Calculated properties

Calculations on the initial uptake of HfCl4 after the inhibitor aniline (100 Pa; a layer with a one-molecule gap in each cell wherever it stays) on bare Pt(111) versus amorphous SiO2 with 4.1 OH per nm² (precursor at 10 Pa) with transition-state theory on optB88-vdW//r²SCAN+rVV10 (no better than guessing on published processes) (remark: r2SCAN+rVV10 missed its lab check on sticking probabilities; first steps on ideal surfaces, not a film's selectivity; one patch of a glass that a learned potential made; the limits are for a further step that takes 1 s or no time; the slab has a lower form; this approach missed its lab check on selectivity) yield a lower limit of log10 of the uptake rate on Pt(111) over that on SiO2 (250 °C) of -3.1, a lower limit of log10 of the uptake rate on Pt(111) over that on SiO2 (350 °C) of -5.1, a upper limit of log10 of the uptake rate on Pt(111) over that on SiO2 (250 °C) of 0.0 and a upper limit of log10 of the uptake rate on Pt(111) over that on SiO2 (350 °C) of 0.1.